Crystal  Symmetry  Case  Theory  Remark  Result  measured
ZnTa<sub>2</sub>O<sub>6</sub>  P4<sub>2</sub>/mnm  uniaxial strain ε = -3% along [001]  AM05  -  calculated min. direct gap 2.956 eV  unstrained ZnTa2O6 (Pbcn): band gap = 4.36 eV
Ca3Se2Te  P-3m1  at 3 GPa  r²SCAN  -  cell volume per atom 26.7 Å³/atom  -
Au<sub>3</sub>AsTe<sub>4</sub>  I-42m  biaxially strained by +2.25% in the (001) plane  r²SCAN  -  cell volume per atom 30.9 Å³/atom  -
LaPt<sub>2</sub>In<sub>2</sub>B  P4/mmm  -  GGA-PBEsol  -  C<sub>33</sub> 182.8 GPa; C<sub>44</sub> 52.07 GPa; Poisson's ratio (Hill) 0.325; isotropic aggregate V<sub>P</sub> 4.181 km s⁻¹; transverse wave speed c<sub>T</sub> in a polycrystalline solid 2.127 km s⁻¹; Debye temperature from elastic wave velocities 264.9 K  -
ordered SrSe<sub>0.8</sub>Te<sub>0.2</sub>  Immm  uniaxial strain ε = +1.2% along [001]  GGA-PBEsol  -  strain energy per atom 0.818 meV per atom; axial stress under uniaxial loading (tensile positive) 0.704 GPa  -
LiZn<sub>2</sub>ScSe<sub>4</sub>  I-42m  -  GGA-PBEsol  -  calculated min. direct gap 2.165 eV  -
SiSbH  R3m  -  OFR2  doubtful: it includes the strain energy of another functional's geometry  E<sub>f</sub> 0.16 eV per atom  -
RbNiAsF6  P3  -  GGA-PBEsol  -  magnetic moment per atom 0.22 μB/atom  -
Cd<sub>8</sub>S<sub>6</sub>SeTe  R3m  -  PET-OMat-S (machine-learned potential)  -  wavenumber of the lowest-lying optical phonon at the Brillouin zone centre (negative if imaginary) 18.07 cm^-1; lattice thermal conductivity at 300 K, averaged over x, y and z 4.180 W m-1 K-1; 300 K lattice thermal conductivity (LTC) transverse to the c axis 4.581 W m-1 K-1; c-axis lattice thermal conductivity at 300 K 3.377 W m-1 K-1; κ<sub>l</sub>,avg (300 K, no isotope scattering) 4.277 W m-1 K-1  -
Ti<sub>3</sub>S<sub>2</sub>Se<sub>4</sub>  P3m1  biaxially strained by -0.5% in the (0001) plane  r²SCAN+D3(BJ)  -  density of electronic states g(E) within roughly 0.2 eV on either side of the Fermi level 0.207 states/eV per atom; strain energy per atom 0.525 meV per atom; average of the two in-plane principal stresses (tension taken as positive) -0.732 GPa  -
Mg<sub>3</sub>Co<sub>4</sub>Si<sub>4</sub>  I-43m  -  MACE-MPA-0 (machine-learned potential)  -  wavenumber of the lowest-lying optical phonon at the Brillouin zone centre (negative if imaginary) 70.99 cm^-1  -
SrAu<sub>3</sub>Ga<sub>2</sub>  P6/mmm  -  r²SCAN  -  cell volume per atom 20.6 Å³/atom  -